DFT results

Sr₅Bi₃ in P6₃/mcm
functional: r2SCAN+rVV10
PDOS(EF) of strontium 4d orbitals per eV per atom of Sr: 0.061
PDOS(EF) of bismuth 6s orbitals per eV per atom of Bi: 0.002
PDOS(EF) of bismuth 6p orbitals per eV per atom of Bi: 0.018

Nb2Ru3In2 in R-3m
functional: r²SCAN
PDOS(EF) of niobium 4d orbitals per eV per atom of Nb: 0.32
PDOS(EF) of ruthenium 4d orbitals per eV per atom of Ru: 0.40
PDOS(EF) of indium 5s orbitals per eV per atom of In: 0.036
PDOS(EF) of indium 5p orbitals per eV per atom of In: 0.24

La2Rh3CuGe4 in P-4m2
functional: r²SCAN
PDOS(EF) of lanthanum 5d orbitals per eV per atom of La: 0.75
PDOS(EF) of lanthanum 4f orbitals per eV per atom of La: 0.092
PDOS(EF) of rhodium 4d orbitals per eV per atom of Rh: 0.65
PDOS(EF) of copper 3d orbitals per eV per atom of Cu: 0.16
PDOS(EF) of germanium 4s orbitals per eV per atom of Ge: 0.043
PDOS(EF) of germanium 4p orbitals per eV per atom of Ge: 0.48

Ba₄CaInAl₅ in P6̄m2
functional: r²SCAN
PDOS(EF) of barium 5d orbitals per eV per atom of Ba: 0.51
PDOS(EF) of calcium 3d orbitals per eV per atom of Ca: 0.54
PDOS(EF) of indium 5s orbitals per eV per atom of In: 0.014
PDOS(EF) of indium 5p orbitals per eV per atom of In: 1.34
PDOS(EF) of aluminum 3p orbitals per eV per atom of Al: 0.39

La₃RuZn in P1̄
functional: r²SCAN
PDOS(EF) of lanthanum 5d orbitals per eV per atom of La: 0.81
PDOS(EF) of lanthanum 4f orbitals per eV per atom of La: 0.087
PDOS(EF) of ruthenium 4d orbitals per eV per atom of Ru: 0.27
PDOS(EF) of zinc 3d orbitals per eV per atom of Zn: 0.010

Cs₂BaInBi₂ in Pmc2₁
functional: r2SCAN+rVV10
PDOS(EF) of barium 5d orbitals per eV per atom of Ba: 0.12
PDOS(EF) of indium 5s orbitals per eV per atom of In: 0.19
PDOS(EF) of indium 5p orbitals per eV per atom of In: 0.16
PDOS(EF) of bismuth 6s orbitals per eV per atom of Bi: 0.019
PDOS(EF) of bismuth 6p orbitals per eV per atom of Bi: 0.18

Ti₄CoIn₃ in P4/mmm
functional: r²SCAN
PDOS(EF) of titanium 3d orbitals per eV per atom of Ti: 1.20
PDOS(EF) of cobalt 3d orbitals per eV per atom of Co: 0.35
PDOS(EF) of indium 5s orbitals per eV per atom of In: 0.011
PDOS(EF) of indium 5p orbitals per eV per atom of In: 0.13

Hf₂PtAu₃ in P4mm
functional: r²SCAN
PDOS(EF) of hafnium 5d orbitals per eV per atom of Hf: 0.42
PDOS(EF) of platinum 5d orbitals per eV per atom of Pt: 0.079
PDOS(EF) of gold 5d orbitals per eV per atom of Au: 0.032